4H-SiC, carbon interstitial, 4H polytype, charge +1, spin 1/2, about C1 symmetry, nucleus: C with 4 Si at 1.84 to 1.90 Å, 2.79 Å from the atom with the most spin; HSE; A(¹³C) principal value (smallest in magnitude) 19.3 MHz; middle principal component of the carbon-13 HFC tensor (ordered by magnitude) 19.7 MHz; largest-magnitude principal value of the ¹³C hyperfine tensor 32.4 MHz; core contribution to A_iso(¹³C) -4.10 MHz
C in Fd-3m, No. 227, substitutional chlorine, charge 0, spin 3/2, about C2v symmetry, nucleus: C with 3 C at 1.48 to 1.49 Å and 1 Cl at 2.05 Å, with the most spin, mean of 2 alike; HSE (remark: the ground state is unsure); A(¹³C) principal value (smallest in magnitude) 27.7 MHz; middle principal component of the carbon-13 HFC tensor (ordered by magnitude) 28.2 MHz; largest-magnitude principal value of the ¹³C hyperfine tensor 99.8 MHz; core contribution to A_iso(¹³C) -28.6 MHz